Calculated properties

Ba₃Sr₃S₂Se₄ (C2, #5); SCAN+rVV10 (remark: doubtful); me* 0.41 m₀
Ba₂SrS₃ (P3̄m1, #164); DFT-PBEsol; me* 0.42 m₀
CuSc₂AsS₂ (I4̄m2, #119); N12; me* 1.11 m₀
K₂CdO₂ (I4/mmm, #139); DFT-r2SCAN; me* 0.74 m₀
ScAgSe2 (P3m1); DFT-PBEsol; me* 0.77 m₀
calcium thioaluminate (CaAl₂S₄) (R3̄m, #166); PBEsol+D3(BJ); me* 0.27 m₀
RbCdIrCl₆ (P312, #149); DFT (LDA) (remark: doubtful); me* 3.65 m₀
Ga₂TaSbO₈ (Cmmm, #65); DFT-r2SCAN; me* 0.63 m₀
CaInSiH (P3m1); HISS; me* 0.26 m₀
CsMgAgTe₂ (Cmme, #67); optPBE-vdW; me* 0.30 m₀
In₄LiI₅ (R3̄m, #166); DFT-r2SCAN; me* 0.38 m₀
NaRb₂TeF (P4/mmm, #123); DFT (LDA); me* 0.24 m₀
KRb₂InCl₆ (R3̄, #148); MGGAC; me* 0.80 m₀
FrYSe2 (R-3m); MS0; me* 0.48 m₀
BaAs₂P (C2/m, #12); DFT-r2SCAN; me* 0.42 m₀
Mg₂LaTaO₆ (C2/m, #12); DFT-PBEsol; me* 0.56 m₀
SrCa3S4 (Cmmm); DFT-r2SCAN (remark: doubtful); me* 0.42 m₀
KNaMgSiS₄ (I222, #23); TASK; me* 0.68 m₀
Ca2AlBiO6 (R3); DFT (LDA); me* 0.53 m₀
SrZrP2O8 (C2/m); TM; me* 1.85 m₀
BaSbAsO6 (P312); DFT-r2SCAN; me* 0.45 m₀
ordered CuIn₀.₅Ga₀.₅O₂ (P2/m, #10); DFT-r2SCAN; me* 0.49 m₀
CaAgSI (R3̄m, #166); vdW-DF3-opt1; me* 0.33 m₀
ZnCd₂Te₃ (Cmc2₁, #36); AM05; me* 0.07 m₀